compound  case  functional  remark  energy per atom relative to the bulk metal [eV]  binding energy per atom against free atoms (positive if bound) [eV]
W_n cluster (n = 3) on Si(100)-(2×1) precovered with one NH2 + H pair per dimer, all NH2 on a single side of the dimer row  putative ground state, reactive adsorption included  r²SCAN+rVV10  this method missed its lab check; an atom lies within the surface; it reacts with the surface, and a lower structure may well be missing  2.63  5.72